DFT results

At the optB88-vdW//rev-vdW-DF2 level, the reaction Al(acac)(CH3)2* → Al(CH3)2* + acac* on Mo(321) (acac: acetylacetonate) (remark: this method puts whole depositions too far uphill) shows a ΔE_r (each adsorbed species calculated separately) of 0.08 eV.
At the r2SCAN+rVV10//rev-vdW-DF2 level, SiHOC(CF3)(CHC(CF3)(O))(a) → SiOC(CF3)(CHC(CF3)(O))(a) + H(a) on ruthenium(0001) (remark: not checked against measurements) shows a ΔE_r (each adsorbed species calculated separately) of -0.37 eV.
At the ωB97M-V//r2SCAN+rVV10 level, the reaction O-[C5H13O2Si]* + MoO2Cl2 → O-MoOCl2(O[C5H13O2Si])* at a full inhibitor layer of trimethoxy(propyl)silane (bound by Si(nPr)(OMe)3 + H* → SiC5H13O2* + CH4O; 2.8 per nm²), less one molecule per cell, on amorphous SiO2 with 4.1×10¹⁴ OH/cm² (surface cell area 1.45 nm²) (remark: not checked against measurements; one patch of a glass that a learned potential made; the slab has a lower form) shows a reaction energy with the products still adsorbed, referenced to the separated reactants of -0.16 eV.
According to HSE06-D3(BJ)//r2SCAN+rVV10, the etch step (*Si)2SiF2 → the surface without it + SiF2(g) (SiF2 leaving; once the site has reacted with 1 F2) on Si(111), with one F on each top Si atom (1.15 nm² cell) (remark: not checked against measurements; an adsorbed atom starts beneath the surface; other bonds change too) has a reaction energy excluding product desorption of 2.32 eV.
According to optB88-vdW//rev-vdW-DF2, BN* dissociation to B* and N* on the Ir(211) surface (remark: not checked against measurements) has a ΔE_r (each adsorbed species calculated separately) of 0.04 eV.
At the RPBE//rev-vdW-DF2 level, the reaction CH3C(CH)C(CH2)CH2* → CH3C(C)C(CH2)CH2* + H* on Al-terminated RuAl(100) (remark: not checked against measurements) shows a ΔE_r (each adsorbed species calculated separately) of 1.22 eV.
At the rev-vdW-DF2 level, the loss of one O atom from adsorbed CHC(O)CF(O)O to the Cu(111) surface, leaving CHC(O)CFO* and O* (remark: not checked against measurements) shows a ΔE_r (each adsorbed species calculated separately) of -0.53 eV.
According to optB88-vdW//rev-vdW-DF2, the reaction CH3CH2CH2* → CH3CH2CH* + H* on Si-terminated C49-TiSi2(021) (axes a < c < b) (remark: not checked against measurements) has a ΔE_r (each adsorbed species calculated separately) of 0.45 eV.